Computed values

Q: What does transition-state theory on rev-vdW-DF2//r²SCAN+rVV10 give for the reaction Ru(C6H6)(chd) → Ru(chd)* + C6H6* (and then C6H6 leaves to the gas; Ru(C6H6)(chd) = (benzene)(1,3-cyclohexadiene)ruthenium) on bare TiN(100) (1.16 nm² cell, gas at 10 Pa) (remark: this method missed its lab check on sticking probabilities; a higher saddle may lie on the way; the adsorbed molecule has a nearly broken bond)?
A: The Arrhenius activation energy Ea with the adsorbed state as initial state, T = 250 °C is 0.23 eV and the log10(k/s⁻¹) from the adsorbed state at 250 °C is 11.4.

Q: What does r²SCAN-D4//ωB97X-D3(BJ) give for gaseous MgCp (name: (cyclopentadienyl)magnesium) (remark: not checked against measurements)?
A: The ionisation energy (vertical) is 6.80 eV, the adiabatic IP is 6.62 eV, the vertical electron affinity (VEA) is 0.60 eV, the adiabatic electron affinity (EA_a) is 0.74 eV and the negative-ion vertical detachment energy is 1.60 eV.

Q: What does PBEsol ΔSCF on r²SCAN+rVV10 geometries give for a C atom (bonded to 2 F and C, and to Co of the surface; one of 2 alike) of intact adsorbed hexafluorobutadiene on pristine cobalt (0001) substrate (adsorbate coverage of 1.19 per nm²) (remark: its lab check passed, but had no case like this)?
A: The C 1s XPS peak position on a Fermi-referenced binding-energy scale calibrated with one measured line is 287.80 eV.

Q: What does ωB97M-V/SMD//B3LYP-D4 give for the aqueous cleavage of the Zn-O bond of Zn(OH)(H2O)2-OSn(OH)3 (a cluster model of an oxide of In, Ga, Zn or Sn, such as IGZO or ITO) by acid hydrolysis with H3O⁺ (hydrolytic pathway, 1 M etchant, 3 added explicit waters) (remark: this method missed its lab check; a structure keeps a stray imaginary mode; includes the metal's uptake of water; the metal may hold too few waters; forms with a further bridge, which can be much lower, were left out)?
A: The relative Gibbs energy of the pre-reactive complex (25 °C, separated reactants as zero) is -130.0 kJ/mol.

Q: What does r²SCAN+rVV10 on rescaled rev-vdW-DF2 geometries give for the Si_Pd defect 1.9 Å below the Pd(100) surface (remark: the same calculation in rev-vdW-DF2 missed its lab check on pure metals)?
A: The formation energy of substitutional Si on the Pd site (referenced to the elemental solids) is -2.12 eV and the impurity segregation energy, E(this site) − E(same site type 3.9 Å deep) is -0.07 eV.

Task: estimate the PBEsol (partly with r²SCAN force constants) + T-matrix and Boltzmann transport result for interstitial copper (Cu_{i}) in zinc-blende BP (space group F-43m) (charge state +1, free-carrier scattering neglected, defect concentration 1 × 10²⁰ cm⁻³) (remark: the same calculation in r2SCAN missed its lab check on dopants that give free carriers).
Answer: mode-averaged phonon-defect scattering rate at ν = 1.5 THz 0.27 ns⁻¹, mode-averaged phonon-defect scattering rate at ν = 2 THz 1.2 ns⁻¹, mode-averaged phonon-defect scattering rate at ν = 3 THz 25 ns⁻¹, mode-averaged phonon-defect scattering rate at ν = 4 THz 530 ns⁻¹, mode-averaged phonon-defect scattering rate at ν = 6 THz 41 ns⁻¹ and mode-averaged phonon-defect scattering rate at ν = 8 THz 56 ns⁻¹

Task: estimate the harmonic transition-state theory on r²SCAN+rVV10//rev-vdW-DF2 result for the reaction Mo(CH2CHCH2)Cp(CO)2* → Mo(CH2CHCH)Cp(CO)2* + H* on Mo(110) precovered with 2.9 CH2CHCH2 per nm² (slab cell with a surface area of 1.75 nm²) (remark: the same calculation in rev-vdW-DF2 missed its lab check on clean surfaces' barriers; the layer rearranges into a higher form than its reference, and a lower one may exist; an adsorbed state may be short-lived; the search may have missed a lower arrangement of the layer; only an estimate, as no saddle converged; may be too fast, as any rise to the separated fragments isn't counted).
Answer: log10 of the forward rate constant in s⁻¹ at 200 °C 11.1, log10 of the forward rate constant in s⁻¹ at 300 °C 11.5 and log10 of the forward rate constant in s⁻¹ at 400 °C 11.7

Q: What does B3LYP-D4/C-PCM give for the first transition structure for hydrolytic scission of the Si-O bond of SiF3-OSi(OH)2F, a molecular model of SiO2, in water (3 further explicit waters, in pure water, associative path; at this point: Si-O forms)?
A: The silicon–oxygen separation along the bond to the leaving group is 1.596 Å, the imaginary frequency magnitude is 148 cm^-1, the d(Si–O) of the forming bond is 2.250 Å and the entering group–reaction centre–leaving group angle is 84 degrees.

Task: estimate the r²SCAN+rVV10 result for tricarbonyl(trimethylenemethane)ruthenium adsorbed on a full inhibitor layer of CF3COOH (bound by CF3COOH + OH* → C2O2F3* + H2O; 3.4 per nm²), less one molecule per cell, on a-SiO2 with a surface OH coverage of 4.1 per nm² (in-plane cell area 1.45 nm²) (remark: one patch of a glass that a learned potential made; the slab has a lower form).
Answer: nearest-neighbor distance from the molecule's O to inhibitor C 2.82 Å, precursor Ru height relative to the top of the undisturbed layer (highest heavy atom) -0.1 Å and Bader charge of the adsorbate 0.02 e

Q: What does PW6B95-D3(BJ)//ωB97X-D3(BJ) give for the reactant complex of the gas-phase reaction Hf(N(CH3)2)3Cp + Si(OH)(NH2)3 → Hf(OSi(NH2)3)(N(CH3)2)2Cp + HN(CH3)2 (singlet; second reactant: a molecular model of a silanol on nitride; surface modeled: silicon nitride) (remark: not checked against measurements)?
A: The enthalpy relative to the separated reactants at 298 K is -39.5 kJ/mol.

Q: What does rev-vdW-DF2 give for Ir(111) slab with an AlF adsorbate layer (slab cell with a surface area of 1.03 nm²) (remark: not checked against measurements)?
A: The coverage-averaged adsorption energy at 14.5/nm², per adsorbate, negative when stable is -3.09 eV and the coverage-averaged adsorption energy at 15.5/nm², per adsorbate, negative when stable is -2.92 eV.

Task: estimate the DFT-r2SCAN result for an O atom (bonded to 3 In and 1 Zn; 3.71 Å from the defect) at an O vacancy (charge +2; the missing O was bonded to 2 Ga and 3 Zn; nearest metals Zn at 2.1 Å, Ga at 2.2 Å, Zn at 2.4 Å, Zn at 2.4 Å and Ga at 2.8 Å) in amorphous InGaZnO4 of low density (5.53 g/cm³) (remark: such values missed their lab check; a learned potential made the glass; includes a lasting rearrangement of the glass; the sign means little, as η is near 1).
Answer: NQCC C_Q for ¹⁷O 3.28 MHz and EFG asymmetry parameter η 0.92